compound, space group, theory, remark, result
trigonal ordered Cd0.25Zn0.75S0.75Se0.25, "P3m1, #156", PBEsol, doubtful, static dielectric constant 10
RuZn4Cd2, I4/mmm, r²SCAN, -, density of states within about 0.2 eV of the Fermi level 0.394 states/eV per atom; shear modulus (Hill average) 46.52 GPa; Young's modulus (Hill average) 121.6 GPa; elastic constant C11 189.7 GPa; elastic constant C12 40.76 GPa; elastic constant C13 85.25 GPa